Simulation summary

the reaction SiFI* → SiI* + F* on Si-terminated tetragonal WSi2(112) was studied in harmonic transition-state theory on rev-vdW-DF2 (remark: this method missed its lab check on barriers), where its base-10 logarithm of the forward reaction rate constant in s⁻¹ at 200 °C equals 5.3, its base-10 logarithm of the forward reaction rate constant in s⁻¹ at 300 °C equals 6.6, its base-10 logarithm of the forward reaction rate constant in s⁻¹ at 400 °C equals 7.5 and its log10(k_rev/s⁻¹) at 300 °C, per site at unit coverages equals 3.9. the decomposition of surface-bound CH2NH to surface-bound CH2N and hydrogen adatom on Ru(0001) was studied in harmonic transition-state theory on r2SCAN+rVV10//rev-vdW-DF2 (remark: the same calculation in rev-vdW-DF2 missed its lab check on barriers), where its base-10 logarithm of the forward reaction rate constant in s⁻¹ at 200 °C equals 7.3, its base-10 logarithm of the forward reaction rate constant in s⁻¹ at 300 °C equals 8.3, its base-10 logarithm of the forward reaction rate constant in s⁻¹ at 400 °C equals 9.1, its log10(k_rev/s⁻¹) at 300 °C, per site at unit coverages equals 0.4 and its base-10 logarithm of the reactive sticking coefficient at 300 °C equals 0.0. Within harmonic transition-state theory on r2SCAN+rVV10//rev-vdW-DF2, SiI3* → SiI2* + I* on the Si-terminated NbSi2(10-12) surface (remark: the same calculation in rev-vdW-DF2 missed its lab check on barriers) is found to have a base-10 logarithm of the forward reaction rate constant in s⁻¹ at 200 °C of 11.9, a base-10 logarithm of the forward reaction rate constant in s⁻¹ at 300 °C of 12.0 and a base-10 logarithm of the forward reaction rate constant in s⁻¹ at 400 °C of 12.1. the decomposition of surface-bound SiH3F to surface-bound SiH3 and fluorine adatom on Ir(211) was studied in harmonic transition-state theory on optB88-vdW//rev-vdW-DF2 (remark: the same calculation in rev-vdW-DF2 missed its lab check on barriers; the path may rise further; it probably has a faster way to split; only an estimate, as no saddle converged; a reactant or product has no intact minimum; further bonds break past the saddle), where its base-10 logarithm of the forward reaction rate constant in s⁻¹ at 200 °C equals 9.4, its base-10 logarithm of the forward reaction rate constant in s⁻¹ at 300 °C equals 9.7, its base-10 logarithm of the forward reaction rate constant in s⁻¹ at 400 °C equals 9.9 and its base-10 logarithm of the reactive sticking coefficient at 300 °C equals -1.9. the splitting of adsorbed Ta(NH3) into adsorbed Ta(NH2) and one hydrogen adatom on the nitrogen-terminated (10-11) plane of epsilon-phase TaN was studied in harmonic transition-state theory on rev-vdW-DF2 (remark: this method missed its lab check on barriers; the barrier may be too low, as DFT didn't follow the whole path), where its base-10 logarithm of the forward reaction rate constant in s⁻¹ at 200 °C equals 10.3, its base-10 logarithm of the forward reaction rate constant in s⁻¹ at 300 °C equals 10.7, its base-10 logarithm of the forward reaction rate constant in s⁻¹ at 400 °C equals 11.0 and its log10(k_rev/s⁻¹) at 300 °C, per site at unit coverages equals -1.4. the reaction AlH(Cp)* → AlH* + (Cp)* on Al/Co-terminated CoAl(110) was studied in harmonic transition-state theory on r2SCAN+rVV10//rev-vdW-DF2 (remark: the same calculation in rev-vdW-DF2 missed its lab check on barriers; the slab's lower magnetic state isn't used), where its base-10 logarithm of the forward reaction rate constant in s⁻¹ at 200 °C equals 3.8, its base-10 logarithm of the forward reaction rate constant in s⁻¹ at 300 °C equals 5.5, its base-10 logarithm of the forward reaction rate constant in s⁻¹ at 400 °C equals 6.7 and its log10(k_rev/s⁻¹) at 300 °C, per site at unit coverages equals 8.0. the reaction Al(acac)(CH3)2* → Al(CH3)2* + acac* on Rh(211) (acac: acetylacetonate) was studied in harmonic transition-state theory on r2SCAN+rVV10//rev-vdW-DF2 (remark: the same calculation in rev-vdW-DF2 missed its lab check on barriers; only an estimate, as no saddle converged; the slab's lower magnetic state isn't used), where its base-10 logarithm of the forward reaction rate constant in s⁻¹ at 200 °C equals 4.5, its base-10 logarithm of the forward reaction rate constant in s⁻¹ at 300 °C equals 5.8, its base-10 logarithm of the forward reaction rate constant in s⁻¹ at 400 °C equals 6.7, its log10(k_rev/s⁻¹) at 300 °C, per site at unit coverages equals 4.2 and its base-10 logarithm of the reactive sticking coefficient at 300 °C equals 0.0. Within harmonic transition-state theory on RPBE//rev-vdW-DF2, the reaction Ti(N(CH3)2)2* → Ti(N(CH3)2)* + N(CH3)2* on Al-terminated γ-TiAl(110) (remark: may include the slab's own magnetism) is found to have a base-10 logarithm of the forward reaction rate constant in s⁻¹ at 200 °C of 0.3, a base-10 logarithm of the forward reaction rate constant in s⁻¹ at 300 °C of 2.5, a base-10 logarithm of the forward reaction rate constant in s⁻¹ at 400 °C of 4.0 and a log10(k_rev/s⁻¹) at 300 °C, per site at unit coverages of 9.1. the reaction Al(acac)Cl2* → Al(acac)Cl* + Cl* on Al/Ir-terminated IrAl(110) (acac: acetylacetonate) was studied in harmonic transition-state theory on optB88-vdW//rev-vdW-DF2 (remark: the same calculation in rev-vdW-DF2 missed its lab check on barriers), where its base-10 logarithm of the forward reaction rate constant in s⁻¹ at 200 °C equals 8.5, its base-10 logarithm of the forward reaction rate constant in s⁻¹ at 300 °C equals 9.2, its base-10 logarithm of the forward reaction rate constant in s⁻¹ at 400 °C equals 9.7, its log10(k_rev/s⁻¹) at 300 °C, per site at unit coverages equals 6.6 and its base-10 logarithm of the reactive sticking coefficient at 300 °C equals 0.0. CH3C(O)2CHC(CH3)O* → acac* + O* on the Cu(111) surface (acac: acetylacetonate) was studied in harmonic transition-state theory on rev-vdW-DF2 (remark: this method missed its lab check on barriers), where its base-10 logarithm of the forward reaction rate constant in s⁻¹ at 200 °C equals 10.8, its base-10 logarithm of the forward reaction rate constant in s⁻¹ at 300 °C equals 11.3, its base-10 logarithm of the forward reaction rate constant in s⁻¹ at 400 °C equals 11.6 and its log10(k_rev/s⁻¹) at 300 °C, per site at unit coverages equals 6.8. SiClF2* → SiF2* + Cl* on the Si-terminated TaSi2(10-12) surface was studied in harmonic transition-state theory on r2SCAN+rVV10//rev-vdW-DF2 (remark: the same calculation in rev-vdW-DF2 missed its lab check on barriers), where its base-10 logarithm of the forward reaction rate constant in s⁻¹ at 200 °C equals 9.4, its base-10 logarithm of the forward reaction rate constant in s⁻¹ at 300 °C equals 9.9, its base-10 logarithm of the forward reaction rate constant in s⁻¹ at 400 °C equals 10.3 and its log10(k_rev/s⁻¹) at 300 °C, per site at unit coverages equals 8.4. Within harmonic transition-state theory on optB88-vdW//rev-vdW-DF2, on Co(0001), the step Co(cyclo-CCHCHCHCH)(CO)2(a) → Co(CO)2(a) + cyclo-CCHCHCHCH(a) (remark: the same calculation in rev-vdW-DF2 missed its lab check on barriers) is found to have a base-10 logarithm of the forward reaction rate constant in s⁻¹ at 200 °C of 4.0, a base-10 logarithm of the forward reaction rate constant in s⁻¹ at 300 °C of 5.5, a base-10 logarithm of the forward reaction rate constant in s⁻¹ at 400 °C of 6.6 and a log10(k_rev/s⁻¹) at 300 °C, per site at unit coverages of 10.0. Within harmonic transition-state theory on optB88-vdW//rev-vdW-DF2, the reaction BF3* → BF2* + F* on Mo(110) (remark: the same calculation in rev-vdW-DF2 missed its lab check on barriers) is found to have a base-10 logarithm of the forward reaction rate constant in s⁻¹ at 200 °C of 9.4, a base-10 logarithm of the forward reaction rate constant in s⁻¹ at 300 °C of 10.1, a base-10 logarithm of the forward reaction rate constant in s⁻¹ at 400 °C of 10.5, a log10(k_rev/s⁻¹) at 300 °C, per site at unit coverages of 9.4 and a base-10 logarithm of the reactive sticking coefficient at 300 °C of -0.7. the reaction Ni(CH2CHCH)(Cp)* → Ni(Cp)* + CH2CHCH* on Si-terminated NiSi2(111) was studied in harmonic transition-state theory on RPBE//rev-vdW-DF2 (remark: DFT didn't follow the whole path), where its base-10 logarithm of the forward reaction rate constant in s⁻¹ at 200 °C equals 10.8, its base-10 logarithm of the forward reaction rate constant in s⁻¹ at 300 °C equals 11.2, its base-10 logarithm of the forward reaction rate constant in s⁻¹ at 400 °C equals 11.5 and its log10(k_rev/s⁻¹) at 300 °C, per site at unit coverages equals 4.5. Within harmonic transition-state theory on r2SCAN+rVV10//rev-vdW-DF2, the splitting of surface-bound SiF3I into surface-bound SiF2I and one fluorine adatom on the silicon/titanium-terminated (131) face of C54 TiSi2 (a-axis shortest, c-axis longest) (remark: the same calculation in rev-vdW-DF2 missed its lab check on barriers; DFT didn't follow the whole path) is found to have a base-10 logarithm of the forward reaction rate constant in s⁻¹ at 200 °C of 7.7, a base-10 logarithm of the forward reaction rate constant in s⁻¹ at 300 °C of 8.5, a base-10 logarithm of the forward reaction rate constant in s⁻¹ at 400 °C of 9.0, a log10(k_rev/s⁻¹) at 300 °C, per site at unit coverages of -7.3 and a base-10 logarithm of the reactive sticking coefficient at 300 °C of -0.3. the formation of AlCl* and acac* from Al(acac)Cl* on the Al/Sc-terminated (111) face of Al3Sc (acac: acetylacetonate) was studied in harmonic transition-state theory on RPBE//rev-vdW-DF2 (remark: DFT didn't follow the whole path), where its base-10 logarithm of the forward reaction rate constant in s⁻¹ at 200 °C equals -0.1, its base-10 logarithm of the forward reaction rate constant in s⁻¹ at 300 °C equals 2.1, its base-10 logarithm of the forward reaction rate constant in s⁻¹ at 400 °C equals 3.6 and its log10(k_rev/s⁻¹) at 300 °C, per site at unit coverages equals 1.8.